r2SCAN predicts that a Ga atom (bonded to 4 O; 3.28 Å from the defect) at interstitial H (charge +1; as a hydroxyl; nearest metals In at 2.6 Å, Zn at 2.7 Å, Zn at 2.7 Å, Zn at 2.7 Å and Ga at 3.3 Å) in low-density amorphous InGaZnO₄ (5.24 g/cm³) (remark: not checked against measurements; a learned potential made the glass; without the cell's charged background, about 0.2 eV higher per unit of positive charge; with the core hole its sign may differ) has an initial-state Ga 1s binding-energy shift (relative to its element's mean in the defect-free film) of 0.18 eV and an initial-state Ga 1s binding-energy shift (relative to the same atom without the defect) of 0.21 eV.